{"formula": "amorphous multicomponent oxide with In, Ga and Zn cations in a mole ratio of 1:2:1", "case": "O atom (neighbours Ga at 1.88 Å (which has 4 O), Zn at 1.98 Å (4 O), Zn at 2.04 Å (4 O), In at 2.48 Å (6 O)), defect-free, quenched sample 6", "xc": "LAK ΔSCF on r2SCAN geometries", "remark": "not checked against measurements; a learned potential made the glass", "O 1s core-level binding energy shift relative to the O average in the defect-free film [eV]": 0.01}
{"formula": "amorphous In-Zn oxide (In:Zn = 1:3)", "case": "O atom (of a hydroxyl; neighbours Zn at 2.00 Å (which has 4 O), Zn at 2.08 Å (4 O), Zn at 2.10 Å (4 O); H at 0.972 Å; 0.97 Å from the defect) at interstitial H (charge -1; as a hydroxyl; nearest metals In at 2.5 Å, Zn at 2.5 Å, Zn at 2.6 Å, Zn at 2.6 Å and Zn at 2.7 Å)", "xc": "LAK ΔSCF on r2SCAN geometries", "remark": "a learned potential made the glass; it may ionize in a larger cell; metals trap two of the electrons, and in HSE06 such forms are almost never as stable as charge +1; includes a lasting rearrangement of the glass; without the cell's charged background, about 0.2 eV higher per unit of positive charge", "O 1s core-level binding energy shift relative to the O average in the defect-free film [eV]": 1.73}
{"formula": "hexagonal germanium oxide", "case": "aluminum on the germanium site neighboring yttrium on the germanium site, charge 0, atom: O with 1 O at 1.50 Å, 1 Al at 1.87 Å and 1 Y at 2.26 Å, bonded to the defect's own O", "xc": "r2SCAN ΔSCF", "remark": "such values missed their lab check", "O 1s core-level shift relative to the perfect crystal [eV]": 1.15, "initial-state contribution to the O 1s core-level shift relative to the perfect crystal [eV]": 1.15, "final-state term of the O 1s CLS (referenced to the defect-free bulk) [eV]": 0.00}
{"formula": "amorphous In₃GaZn₂O₈ with an amorphous Al₂O₃ overlayer", "case": "O atom (bonded to 3 Al at 1.79 to 1.86 Å; 2.7 Å from the defect's centre; 1.2 Å into the amorphous Al2O3 from the interface) at an O vacancy (charge 0; 1.1 Å into the amorphous In3GaZn2O8 from the interface) in a stack", "xc": "PBEsol ΔSCF on HSE06 geometries", "remark": "atoms' shifts narrowly missed their lab check; one small model of the interface; includes a wider rearrangement of the stack; atoms move off their sites", "ΔEB(O 1s) referenced to the average line position inside the a-Al₂O₃ layer without the defect [eV]": 0.44, "O 1s core-level shift in the initial-state approximation, relative to the average for atoms inside the amorphous Al₂O₃ in the absence of the defect [eV]": 0.63, "final-state contribution to the O 1s core-level shift relative to the mean line inside defect-free amorphous Al₂O₃ [eV]": -0.19}
{"formula": "amorphous Ga-Zn oxide (Ga:Zn = 1:2)", "case": "O atom (neighbours Ga at 1.85 Å (which has 5 O), Zn at 1.89 Å (4 O), Ga at 1.90 Å (5 O); 3.61 Å from the defect) at interstitial H (charge -1; as H on metal; nearest metals Zn at 1.7 Å, Ga at 1.7 Å, Zn at 2.7 Å, Zn at 3.0 Å and Zn at 3.1 Å)", "xc": "HSE06 ΔSCF on r2SCAN geometries", "remark": "not checked against measurements; a learned potential made the glass; usually not the lowest form at this charge; without the cell's charged background, about 0.2 eV higher per unit of positive charge", "O 1s core-level binding energy shift relative to the O average in the defect-free film [eV]": -0.25}
{"formula": "Al₂O₃/GaN(0001)", "case": "O atom (bonded to 1 H at 0.99 Å and 2 Al at 1.86 to 1.87 Å; bonded to the added H; 1.3 Å into the amorphous Al2O3 from the interface at the N face (000-1) of GaN) at interstitial H (charge +1; 2.1 Å into the amorphous Al2O3 from the interface at the N face (000-1) of GaN) in a stack", "xc": "HSE06 ΔSCF", "remark": "atoms' shifts narrowly missed their lab check; one small model of the interface; the glass has partly ordered; includes a wider rearrangement of the stack", "O 1s CLS vs. the same atom with the defect absent [eV]": 2.08}
{"formula": "bare θ-TaN(0001), ending in Ta", "case": "O atom (bonded to 3 Ta of the surface) of reacted HCOOH (split into CH2O (on Ta) and O (on Ta)), coverage 1.12 per nm²", "xc": "r2SCAN ΔSCF on r2SCAN+rVV10 geometries", "remark": "not checked against measurements; the surface is metastable, as it has a lower form; other products may be lower", "BE(O 1s) + Φ(adsorbate-free surface) − BE(O 1s, O bonded to C in HCOOH gas) [eV]": -3.32, "O 1s BE shift, initial-state part (adsorbate-free surface WF added, reference: O bonded to C in gas-phase HCOOH) [eV]": 1.22, "electronic relaxation part of the work-function-corrected oxygen 1s XPS shift vs. O attached to C in HCOOH vapour (Φ of the adsorbate-free surface added) [eV]": -4.54}
{"formula": "bare Mo(110)", "case": "O atom (bonded to H and Si, and to Mo of the surface) of intact adsorbed SiMe3(OH), coverage 0.89 per nm²", "xc": "RPBE ΔSCF on r2SCAN+rVV10 geometries", "remark": "not checked against measurements", "core-level O 1s binding-energy shift (relative to O bonded to H and Si in gaseous SiMe3(OH), after adding the adsorbate-free surface's work function) [eV]": -0.88}
{"formula": "monoclinic hafnium dioxide", "case": "scandium on the hafnium site neighboring silicon on the hafnium site, charge -1, atom: O with 1 Si at 1.63 Å, 1 Hf at 2.04 Å and 1 Sc at 2.17 Å, 1.6 Å from the defect", "xc": "PBEsol ΔSCF on r2SCAN geometries", "remark": "such values missed their lab check", "ΔEB(O 1s) relative to the same site in the perfect lattice [eV]": 0.56, "O 1s XPS chemical shift vs. the mean of all oxygen sites in the defect-free crystal [eV]": 0.33}
{"formula": "Ga-Zn-O in the amorphous phase (Ga:Zn at. ratio 5:1)", "case": "O atom (neighbours Ga at 1.82 Å (which has 4 O), Ga at 1.84 Å (5 O), Ga at 2.31 Å (5 O); 3.41 Å from the defect) at an O vacancy holding one H (charge +1; as H on metal; the missing O was bonded to 3 Ga; nearest metals Ga at 1.6 Å, Ga at 1.9 Å, Ga at 2.3 Å, Ga at 3.2 Å and Ga at 3.6 Å)", "xc": "r2SCAN ΔSCF", "remark": "not checked against measurements; a learned potential made the glass; includes a lasting rearrangement of the glass; without the cell's charged background, about 0.2 eV higher per unit of positive charge", "O 1s core-level binding energy shift relative to the O average in the defect-free film [eV]": -0.68}
{"formula": "amorphous SiO2 on amorphous InGaZnO4", "case": "O atom (bonded to 1 H at 0.97 Å, 1 Si at 1.67 Å and 1 Zn at 2.05 Å; bonded to the added H; at the interface) at interstitial H (charge +1; 0.6 Å into the amorphous SiO2 from the interface) in a stack", "xc": "PBEsol ΔSCF on HSE06 geometries", "remark": "atoms' shifts narrowly missed their lab check; one small model of the interface", "ΔEB(O 1s) referenced to the average line position inside the a-InGaZnO₄ layer without the defect [eV]": 3.36, "O 1s core-level shift in the initial-state approximation, relative to the average for atoms inside the amorphous InGaZnO₄ in the absence of the defect [eV]": 1.65, "final-state contribution to the O 1s core-level shift relative to the mean line inside defect-free amorphous InGaZnO₄ [eV]": 1.71}
{"formula": "amorphous SiO₂ terminated with 2.1 OSiMe3 and 2.1 OH per nm²", "case": "O atom (in C2HF3O2; bonded to C, and to Si of the surface) of reacted CF3COOH (turned into C3H4F3O2 (with CH3 from the slab, on Si)), coverage 0.69 per nm²", "xc": "PBEsol ΔSCF on r2SCAN+rVV10 geometries", "remark": "not checked against measurements; one small patch, and a learned potential made the glass; the surface is metastable, as it has a lower form; other products may be lower", "O 1s binding energy shift relative to O bonded to C in gas-phase CF₃COOH [eV]": -2.39}
{"formula": "non-crystalline Ga₂O₃", "case": "O atom (neighbours Ga at 1.85 Å (which has 5 O), Ga at 1.87 Å (4 O), Ga at 1.95 Å (5 O); 2.57 Å from the defect) at an O vacancy holding one H (charge -1; as H on metal; the missing O was bonded to 3 Ga; nearest metals Ga at 1.7 Å, Ga at 1.7 Å, Ga at 2.0 Å, Ga at 3.3 Å and Ga at 3.3 Å)", "xc": "r2SCAN ΔSCF", "remark": "not checked against measurements; a learned potential made the glass; metals trap two of the electrons; without the cell's charged background, about 0.2 eV higher per unit of positive charge", "O 1s core-level binding energy shift relative to the O average in the defect-free film [eV]": -0.11}
{"formula": "In-Zn-O in the amorphous phase (In:Zn at. ratio 5:1)", "case": "O atom (neighbours Zn at 2.00 Å (which has 4 O), In at 2.14 Å (5 O), In at 2.19 Å (5 O), In at 2.23 Å (7 O)), defect-free, quenched sample 3", "xc": "HSE06 ΔSCF on r2SCAN geometries", "remark": "not checked against measurements; a learned potential made the glass", "O 1s core-level binding energy shift relative to the O average in the defect-free film [eV]": -0.11}
{"formula": "HZO (HfZrO₄)", "sg": "Pc, #7", "case": "silver on the hafnium site, polar orthorhombic phase, Hf and Zr in alternate (001) planes, charge -1, atom: O with 1 Ag at 2.02 Å, 1 Hf at 2.14 Å and 1 Zr at 2.17 Å, 2.0 Å from the defect", "xc": "HSE06 ΔSCF on r2SCAN geometries", "remark": "such values missed their lab check", "ΔEB(O 1s) relative to the same site in the perfect lattice [eV]": -0.25, "O 1s XPS chemical shift vs. the mean of all oxygen sites in the defect-free crystal [eV]": -0.49}
{"formula": "In-Ga-O in the amorphous phase (In:Ga at. ratio 2:1)", "case": "O atom (of a hydroxyl; neighbours In at 2.11 Å (which has 5 O), Ga at 2.18 Å (5 O), In at 2.29 Å (5 O); H at 0.978 Å; 0.98 Å from the defect) at interstitial H (charge -1; as a hydroxyl; nearest metals Ga at 2.5 Å, In at 2.6 Å, In at 2.7 Å, Ga at 2.8 Å and In at 3.5 Å)", "xc": "r2SCAN ΔSCF", "remark": "a learned potential made the glass; it may ionize in a larger cell; metals trap two of the electrons, and in HSE06 such forms are almost never as stable as charge +1; without the cell's charged background, about 0.2 eV higher per unit of positive charge", "O 1s core-level binding energy shift relative to the O average in the defect-free film [eV]": 1.55}
{"formula": "amorphous multicomponent oxide with In, Ga and Zn cations in a mole ratio of 5:1:3", "case": "O atom (of those within 4 Å) whose 1s level changes most at interstitial H (charge -1)", "xc": "HSE06 ΔSCF on r2SCAN geometries", "remark": "not checked against measurements; a learned potential made the glass; without the cell's charged background, about 0.2 eV higher per unit of positive charge; some sites include a lasting rearrangement of the glass; most sites probably have a lower form", "O 1s BE shift vs. the defect-free film's O mean (average of 24 sites) [eV]": -0.40, "O 1s core-level binding energy shift relative to the O average in the defect-free film (minimum over 24 sites) [eV]": -0.98, "O 1s binding energy minus its mean over O atoms in the defect-free film, highest of 24 sites [eV]": 0.43, "average O 1s BE shift for the 3 sites with 2 In and 1 Zn nearest neighbors (vs. the O mean in the defect-free film) [eV]": -0.69, "average O 1s BE shift for the 5 sites with 2 In and 2 Zn nearest neighbors (vs. the O mean in the defect-free film) [eV]": -0.54, "average O 1s BE shift for the 3 sites with 3 In and 1 Zn nearest neighbors (vs. the O mean in the defect-free film) [eV]": -0.69}
{"formula": "SiO₂/Si(110) interface", "case": "O atom (bonded to 3 Si at 1.75 to 1.81 Å; 2.5 Å from the defect's centre; 0.4 Å into the Si from the interface) at interstitial H (charge +1; 0.1 Å into the amorphous SiO2 from the interface) in a stack", "xc": "HSE06 ΔSCF", "remark": "atoms' shifts narrowly missed their lab check; one small model of the interface", "O 1s CLS vs. the same atom with the defect absent [eV]": 2.27}
{"formula": "monoclinic ZrO2(010) between TiN(001) electrodes with 5.5 more O per nm²", "case": "O atom (bonded to 1 Mg at 2.06 Å and 3 Zr at 2.10 to 2.30 Å; bonded to the added Mg; 4.4 Å into the monoclinic ZrO2(010) from the electrode's outer plane) at Mg on Zr's site (3.2 Å into the monoclinic ZrO2(010) from the electrode's outer plane) in a stack", "xc": "PBEsol ΔSCF on r2SCAN geometries", "remark": "atoms' shifts narrowly missed their lab check; one small model of the interface; includes a wider rearrangement of the stack", "O 1s CLS vs. the same atom with the defect absent [eV]": -0.19, "initial-state O 1s binding energy shift relative to the same atom in the defect-free structure [eV]": -0.35, "O 1s ΔBE, final-state part (with defect minus without, same atom) [eV]": 0.16}
{"formula": "slab of GaN with SiO₂-covered polar faces", "case": "O atom (bonded to 1 Si at 1.60 Å and 1 Ga at 1.80 Å with an angle of 118°; 5.2 Å from the defect's centre; 1.1 Å into the amorphous SiO2 from the interface at the Ga face (0001) of GaN) at an O vacancy with added H (charge -1; 0.9 Å into the amorphous SiO2 from the interface at the Ga face (0001) of GaN) in a stack", "xc": "PBEsol ΔSCF on HSE06 geometries", "remark": "atoms' shifts narrowly missed their lab check; one small model of the interface; atoms move off their sites", "ΔEB(O 1s) referenced to the average line position inside the a-SiO₂ layer without the defect [eV]": -1.76, "O 1s core-level shift in the initial-state approximation, relative to the average for atoms inside the amorphous SiO₂ in the absence of the defect [eV]": -0.88, "final-state contribution to the O 1s core-level shift relative to the mean line inside defect-free amorphous SiO₂ [eV]": -0.88}
{"formula": "monoclinic zirconium oxide", "sg": "P2₁/c, #14", "case": "chlorine on the oxygen site neighboring scandium on the zirconium site, charge 0, on the O site with 3 Zr at 2.05 to 2.16 Å, atom: O with 3 Zr at 2.15 to 2.26 Å and 1 Sc at 2.20 Å, 2.2 Å from the defect", "xc": "HSE06 ΔSCF on r2SCAN geometries", "remark": "such values missed their lab check", "ΔEB(O 1s) relative to the same site in the perfect lattice [eV]": -0.33, "O 1s XPS chemical shift vs. the mean of all oxygen sites in the defect-free crystal [eV]": -0.08}
{"formula": "Al2O3 on Si(001)", "case": "O atom (bonded to 3 Al at 1.77 to 1.97 Å; 2.3 Å from the defect's centre; 5.2 Å into the amorphous Al2O3 from the interface) at an O vacancy (charge +2; 6.7 Å into the amorphous Al2O3 from the interface) in a stack", "xc": "PBEsol ΔSCF on HSE06 geometries", "remark": "atoms' shifts narrowly missed their lab check; one small model of the interface; includes a wider rearrangement of the stack; atoms move off their sites", "O 1s CLS vs. the same atom with the defect absent [eV]": 0.58, "initial-state O 1s binding energy shift relative to the same atom in the defect-free structure [eV]": 0.58, "O 1s ΔBE, final-state part (with defect minus without, same atom) [eV]": 0.00}
{"formula": "hydroxylated wurtzite ZnO(0001), with 5.6 bridging OH per nm²", "case": "O atom (in C4H9O; bonded to C, and to 2 Zn of the surface) of the adsorbed product of the step OH* + tBuOH → OtBu* + H2O, coverage 0.92 per nm²", "xc": "r2SCAN ΔSCF on r2SCAN+rVV10 geometries", "remark": "not checked against measurements; the slab has an unscreened polarization field; the product may have lower forms", "core-level O 1s binding-energy shift (relative to O bonded to H and C in gaseous tBuOH) [eV]": -4.30, "initial-state part of the O 1s shift (relative to O bonded to H and C in gaseous tBuOH) [eV]": -1.54, "final-state (screening) part of the O 1s shift (relative to O bonded to H and C in gaseous tBuOH) [eV]": -2.76}
{"formula": "zircon-type hafnium orthosilicate", "case": "silicon on the hafnium site neighboring a vacancy on the oxygen sublattice, charge 0, atom: O with 2 Si at 1.67 to 1.71 Å and 1 Hf at 2.19 Å, 1.7 Å from the defect", "xc": "r2SCAN ΔSCF", "remark": "such values missed their lab check", "O 1s core-level shift relative to the perfect crystal [eV]": 1.49, "initial-state contribution to the O 1s core-level shift relative to the perfect crystal [eV]": 1.14, "final-state term of the O 1s CLS (referenced to the defect-free bulk) [eV]": 0.35}
{"formula": "Al2O3 on Ga-terminated GaSb(001)", "case": "O atom (bonded to 2 Al at 1.71 to 1.74 Å with an angle of 123°; 0.3 Å into the amorphous Al2O3 from the interface) in a stack", "xc": "r2SCAN ΔSCF on HSE06 geometries", "remark": "atoms' shifts narrowly missed their lab check; one small model of the interface", "O 1s BE shift (reference: mean peak position inside the amorphous Al₂O₃ film) [eV]": -1.94}
{"formula": "In-Ga-O in the amorphous phase (In:Ga at. ratio 1:1)", "case": "O atom (of a hydroxyl; neighbours Ga at 2.10 Å (which has 5 O), In at 2.19 Å (6 O), In at 2.28 Å (6 O); H at 0.975 Å; 0.98 Å from the defect) at interstitial H (charge +1; as a hydroxyl; nearest metals In at 2.5 Å, Ga at 2.7 Å, In at 2.7 Å, In at 2.8 Å and Ga at 2.9 Å)", "xc": "HSE06 ΔSCF on r2SCAN geometries", "remark": "a learned potential made the glass; without the cell's charged background, about 0.2 eV higher per unit of positive charge", "O 1s core-level binding energy shift relative to the O average in the defect-free film [eV]": 1.30}
{"formula": "amorphous InGaZnO₄ with an amorphous HfO₂ overlayer", "case": "O atom (bonded to 4 Hf at 2.11 to 2.36 Å; 2.7 Å from the defect's centre; 3.4 Å into the amorphous HfO2 from the interface) at an O vacancy (charge +2; 1.9 Å into the amorphous HfO2 from the interface) in a stack", "xc": "PBEsol ΔSCF on HSE06 geometries", "remark": "atoms' shifts narrowly missed their lab check; one small model of the interface; includes a wider rearrangement of the stack; atoms move off their sites; the defect has rebonded away from its first site", "O 1s CLS vs. the same atom with the defect absent [eV]": 0.46, "initial-state O 1s binding energy shift relative to the same atom in the defect-free structure [eV]": 0.38, "O 1s ΔBE, final-state part (with defect minus without, same atom) [eV]": 0.08}
{"formula": "amorphous multicomponent oxide with In, Ga and Zn cations in a mole ratio of 3:1:1", "case": "O atom (neighbours Ga at 1.82 Å (which has 5 O), Ga at 1.85 Å (4 O), In at 2.47 Å (6 O); 2.35 Å from the defect) at an O vacancy with one H 2.8 Å away (charge -1; as H on metal; the missing O was bonded to 3 In; the metals nearest to the vacant site are In at 1.6 Å, In at 1.8 Å, In at 2.3 Å, In at 3.2 Å and Ga at 3.6 Å)", "xc": "r2SCAN ΔSCF", "remark": "not checked against measurements; a learned potential made the glass; it may ionize in a larger cell; metals trap two of the electrons, and in HSE06 such forms are almost never as stable as charge +1; without the cell's charged background, about 0.2 eV higher per unit of positive charge", "O 1s core-level binding energy shift relative to the O average in the defect-free film [eV]": -0.12}
{"formula": "(0001)-oriented hexagonal La₂O₃ with a hydroxylated surface carrying 10.0 OH sites per nm²", "case": "surface O atom (bonded to 2 La, and to Zr of the adsorbate; 0.1 Å below the adsorbate-free surface's top heavy atom) beside the adsorbed product of the step O-H* + O-Zr(C5H5)(NMe2)2* → (O)2Zr(C5H5)(NMe2)* + HNMe2 (earlier: ZrCp(NMe2)3 binds at O-H and loses NMe2 as HNMe2), coverage 0.83 per nm²", "xc": "PBEsol ΔSCF on r2SCAN+rVV10 geometries", "remark": "its lab check passed, but had no case like this; one of several forms of this termination; the surface is metastable, as it has a lower form; the substrate's O line converged slowly; the product may have lower forms; a little less sure, as it converged slowly", "binding energy offset of the oxygen 1s photoemission peak from the substrate's own peak [eV]": 0.29}
{"formula": "alpha-aluminium oxide", "case": "hafnium on the aluminum site neighboring a native oxygen interstitial, charge -1, atom: O with 3 Al at 1.87 to 2.01 Å, 1 Hf at 1.98 Å and 4 O at 2.14 to 2.42 Å, part of the defect", "xc": "PBEsol ΔSCF on r2SCAN geometries", "remark": "such values missed their lab check", "O 1s core-level shift relative to the perfect crystal [eV]": -1.74}
{"formula": "amorphous multicomponent oxide with In, Ga and Zn cations in a mole ratio of 2:1:2", "case": "O atom (of a hydroxyl; neighbours Zn at 1.94 Å (which has 4 O), In at 2.06 Å (5 O); H at 0.987 Å; 0.99 Å from the defect) at interstitial H (charge +1; as a hydroxyl; nearest metals Zn at 2.5 Å, In at 2.7 Å, Zn at 2.7 Å, In at 2.8 Å and In at 3.5 Å)", "xc": "r2SCAN ΔSCF", "remark": "a learned potential made the glass; includes a lasting rearrangement of the glass; without the cell's charged background, about 0.2 eV higher per unit of positive charge", "O 1s core-level binding energy shift relative to the O average in the defect-free film [eV]": 1.49}
{"formula": "clean, dimerized Si₀.₅Ge₀.₅(100) with p(2x2) dimer buckling", "case": "O atom (bonded to O, and to Si of the surface) of intact adsorbed O2, coverage 0.82 per nm²", "xc": "HSE06 ΔSCF on r2SCAN+rVV10 geometries", "remark": "not checked against measurements; one random arrangement of the alloy; at best metastable, as a reacted form is lower; less sure, as electrons probably drifted into a level that the hole pulls down", "O 1s binding energy shift relative to O bonded to 2 H in gas-phase H₂O [eV]": -3.53}